formula  symmetry  system  method  remark  result
CeRu2P2  I4/mmm  -  PBEsol  -  electronic DOS in a window of about ±0.2 eV centered on the Fermi energy 0.902 states/eV per atom
ZnAl2SnO6  R3  neutral O vacancy (site 1 of 2), 40-atom cell  mBEEF  -  calculated largest eigenvalue gap in the neighborhood of the Fermi level 2.371 eV; calculated ε(lowest unoccupied) − ε(highest occupied) 2.371 eV
Hf$_{5}$S$_{6}$Se$_{2}$Te$_{2}$  No. 8  neutral interstitial hafnium (Hf$_{\mathrm{i}}$), 30-atom cell, from the pure elements  rVV10  doubtful: it relaxed to a cell whose proportions differ from the given one's by over 8%  defect formation enthalpy ΔH$_{f}$ -0.52 eV
InSiTe$_{3}$  No. 162  molybdenum on the tellurium site (MoTe), 1 in 18  r2SCAN  doubtful: the moment doesn't fit the electron count, so bands are partly filled on this k-mesh  total magnetization of the cell 2.25 μB; largest atomic spin magnetic moment 1.697 μB
Y$_{8}$CSe$_{3}$S$_{4}$  No. 166  neutral carbon-on-sulfur antisite defect (CS) (site 2 of 2), 32-atom cell, from the pure elements  r2SCAN+SOC  doubtful: it includes the strain energy of another functional's geometry  defect formation enthalpy ΔH$_{f}$ 2.55 eV
Ag$_{5}$Al$_{3}$  No. 115  gallium on the aluminum site (GaAl) (next to 8 Ag and 4 Al), 1 in 12  PBEsol  -  substitutional energy 0.16 eV
ErSeI  No. 59  ultrathin sheet, 1 layer  HSE06+D3(BJ)  not the ground state  largest atomic spin magnetic moment 2.998 μB
Sr$_{2}$OTe  No. 63  (110)-oriented surface, 4.1 Å film  r2SCAN+D3(BJ)-ATM  -  valence band maximum below the vacuum level 3.98 eV